Calculated properties

Q: What does revPBE+D3(BJ) give for a (100) slab of ordered Ge0.5Si0.5O2 [P-421m, tetragonal] (4.3 Å film) (remark: doubtful: it includes the strain energy of another functional's geometry)?
A: The surface energy σ is 1.3 J m-2.

Q: What does PET-OMAD-S (machine-learned potential) give for a (010) slab of CSi2 [C2/m, monoclinic] (8.1 Å film)?
A: The surface energy σ is 1.5 J m-2.

Q: What does GGA-PBEsol give for a (11-20) slab of hexagonal CsMgCl3 [P63/mmc, hexagonal] (7.5 Å film) (remark: doubtful: it includes the strain energy of another functional's geometry)?
A: The surface energy σ is 0.2 J m-2.

Q: What does MACE-MPA-0 (machine-learned potential) give for a (101) slab of LaMn2Ge2 [I4/mmm, tetragonal] (7.5 Å film)?
A: The surface energy σ is 1.2 J m-2.

Q: What does optB88-vdW give for the (10-10) surface of Pd3CuSn4 [P-3m1] (10.7 Å film) (remark: doubtful: it includes the strain energy of another functional's geometry)?
A: The surface energy σ is 1.0 J m-2.

Q: What does GGA-PBE give for the (111) surface of vacancy-ordered double perovskite Rb2TiCl6 [Fm-3m] (17.7 Å film)?
A: The surface energy σ is 0.1 J m-2.

Q: What does r²SCAN+rVV10 give for the (010) surface of MgSiP2 [Pna21] (8.1 Å film) (remark: doubtful: it includes the strain energy of another functional's geometry)?
A: The surface energy σ is 0.9 J m-2.

Task: estimate the GGA-PBEsol result for the (110) surface of bcc Fe [Im-3m] (9.8 Å film).
Answer: surface energy σ 2.9 J m-2
As measured, Fe (Im-3m) has a mean surface energy of 2 J/m² (rounded value).

Q: What does PW91 give for a (001) slab of NiCu2 [I4/mmm, tetragonal] (21.1 Å film)?
A: The surface energy σ is 1.8 J m-2.

Q: What does MACE-MPA-0 (machine-learned potential) give for a (11-20) slab of geikielite (MgTiO3) (5.1 Å film)?
A: The surface energy σ is 1.1 J m-2.

Task: estimate the GGA-PBE result for a (100) slab of Ru2NiSi6 [Immm, orthorhombic] (7.7 Å film).
Answer: surface energy σ 1.3 J m-2

Q: What does PBE+D3(BJ) give for a (110) slab of CaHF [F-43m, cubic] (7.6 Å film)?
A: The surface energy σ is 0.8 J m-2.

Task: estimate the MACE-MPA-0 (machine-learned potential) result for the (100) surface of MgZn5O6 [C2] (4.8 Å film).
Answer: surface energy σ 1.0 J m-2

Task: estimate the SevenNet-l3i5 (machine-learned potential) result for the (10-10) surface of In6As3SbP2 [P31m] (19.3 Å film).
Answer: surface energy σ 0.5 J m-2

Q: What does GGA-PBEsol give for a (100) slab of Ni2GaSb [Pmn21, orthorhombic] (5.5 Å film)?
A: The surface energy σ is 1.4 J m-2.

Task: estimate the GGA-PBE result for a (010) slab of orthorhombic Cd2SnO4 (14.9 Å film).
Answer: surface energy σ 1.0 J m-2

Q: What does PET-MAD-S 1.6+D3(BJ) (machine-learned potential) give for a (010) slab of BaGa2As2 [P21/c, monoclinic] (20.2 Å film)?
A: The surface energy σ is 1.0 J m-2.

Task: estimate the PET-MAD-S 1.6 (machine-learned potential) result for a (010) slab of TiW4 [Fmmm, orthorhombic] (6.7 Å film).
Answer: surface energy σ 3.3 J m-2

Q: What does MACE-MPA-0 (machine-learned potential) give for a (11-20) slab of AlCu [R-3m, rhombohedral] (5.5 Å film)?
A: The surface energy σ is 1.1 J m-2.

Task: estimate the GGA-PBE result for the (001) surface of FeCo4 [Immm] (18.9 Å film).
Answer: surface energy σ 2.4 J m-2

Q: What does PET-OMat-S (machine-learned potential) give for a (11-20) slab of AgInS2 [P3m1, trigonal] (6.1 Å film)?
A: The surface energy σ is 0.2 J m-2.

Q: What does PBEsol+D3 give for a (0001) slab of α-quartz SiO2 [P3221, trigonal] (9.1 Å film) (remark: doubtful: it includes the strain energy of another functional's geometry)?
A: The surface energy σ is 2.4 J m-2.
Experiment gives SiO2 (quartz, P3121) a mean surface energy of 0.78 J/m² (powder).

Q: What does PET-OMAD-S (machine-learned potential) give for a (11-20) slab of B2NP [P3m1, trigonal] (4.3 Å film)?
A: The surface energy σ is 0.7 J m-2.

Task: estimate the PBE+D3 result for a (11-20) slab of ordered Ga0.5Al0.5Bi [P3m1, trigonal] (6.7 Å film) (remark: doubtful: it includes the strain energy of another functional's geometry).
Answer: surface energy σ 0.5 J m-2

Q: What does PET-OMat-S (machine-learned potential) give for the (110) surface of L10 CoNi [P4/mmm] (5.1 Å film)?
A: The surface energy σ is 2.5 J m-2.

Q: What does PBE+U give for a (100) slab of ordered Cd0.5Zn0.5O [Pmn21, orthorhombic] (10.2 Å film) (remark: doubtful: it includes the strain energy of another functional's geometry)?
A: The surface energy σ is 0.7 J m-2.

Q: What does r²SCAN give for a (100) slab of YNi2B2C [I4/mmm, tetragonal] (7.1 Å film) (remark: doubtful: it includes the strain energy of another functional's geometry)?
A: The surface energy σ is 2.3 J m-2.

Task: estimate the GGA-PBEsol result for the (100) surface of MnP-type WP [Pnma] (14.2 Å film) (remark: doubtful: it includes the strain energy of another functional's geometry).
Answer: surface energy σ 2.5 J m-2

Q: What does r²SCAN give for the (100) surface of Nb2W3Mo2 [C2/m] (9.9 Å film) (remark: doubtful: it includes the strain energy of another functional's geometry)?
A: The surface energy σ is 3.3 J m-2.

Task: estimate the GGA-PBE result for the (11-20) surface of Sr2N [R-3m] (9.5 Å film) (remark: doubtful: it includes the strain energy of another functional's geometry).
Answer: surface energy σ 0.6 J m-2

Q: What does PW91 give for the (10-10) surface of TiVC2 [R-3m] (5.2 Å film) (remark: doubtful: it includes the strain energy of another functional's geometry)?
A: The surface energy σ is 3.6 J m-2.

Task: estimate the LDA result for a (101) slab of SrFe2As2 [I4/mmm, tetragonal] (7.5 Å film) (remark: doubtful: it includes the strain energy of another functional's geometry).
Answer: surface energy σ 1.5 J m-2